Calculated properties

When Co2Cu2In3Al3 (Pm) is calculated with revPBE, the density of states within about 0.4 eV of the Fermi level is 0.399 states/eV per atom.
We ran r2SCAN meta-GGA on C substituting for N (next to 3 Sn and 1 Zn) in ZnSnN2 (R3m) (1 in 14) and found that its lattice constant a is 3.386 Å, its lattice constant c is 16.53 Å, its mean distance from the doped site to its 4 nearest neighbours is 2.091 Å and its change in volume per atom is 0.304 %.
We ran EAM (force field) on a (11-20)-oriented surface of FeCoNi (P3m1, trigonal) (t_film = 3.8 Å) and found that its surface energy is 2.06 J/m².
When the (11-20) surface of LiBiO3 (R-3c) (5.5 Å film) is calculated with TPSS (remark: doubtful: it includes the strain energy of another functional's geometry), the surface energy is 0.95 J/m².
When WMoGe2Si2 (C2/m) is calculated with BLYP, the theoretical band gap is 0.00 eV.
When a (001)-oriented surface of orthorhombic KO4Cl (t_film = 7.4 Å) is calculated with PBE+D3 (remark: doubtful: it includes the strain energy of another functional's geometry), the surface energy is 0.23 J/m².
When N_O in ilmenite-type CdTiO3 (x_N = 16.7%) is calculated with B3LYP, the theoretical gap between filled and empty levels is 2.109 eV, the net spin moment of the cell is 1 μB and the largest spin moment on one atom is 0.547 μB.
When the (110) surface of ZrSSe (Imma) (8.0 Å film) is calculated with RPBE, the theoretical band gap is 0.51 eV. Measurements on ZrSSe (P-3m1) find a band gap of 1.46 eV (single crystal, n-type, approximate).
When the (11-20) surface of GaAlN2 (P3m1) (6.3 Å film) is calculated with DFT-LDA, the electron affinity is 3.99 eV.
When Zr_Ti in Ti2CoNiSi8 (Cmmm, orthorhombic) (on 1 of 4 sublattice sites) is calculated with r2SCAN meta-GGA, the density of states within about 0.4 eV of the Fermi level is 0.341 states/eV per atom.
When Se3S (P31) is calculated with DFT (PBEsol), the lattice constant a is 8.184 Å and the lattice constant c is 4.951 Å.
When Ta2SnSe6 (C2/m, monoclinic) is calculated with PBE+D3(BJ), the energy of formation is -0.61 eV per atom.